{"compound": "clean (0001) surface of Ru", "system": "reaction OMe* → H2C=O* + H* (ligand's decomposition on a metal; following MeOH → OMe* + H), 1.01 nm² slab cell", "method": "RPBE//r2SCAN+rVV10", "remark": "not checked against measurements", "reaction energy [eV]": 0.15}
{"compound": "dissociation of adsorbed SiF4 into adsorbed SiF3 and F on Mo(321)", "method": "optB88-vdW//rev-vdW-DF2", "remark": "not checked against measurements", "reaction energy (each species adsorbed separately) [eV]": -1.73}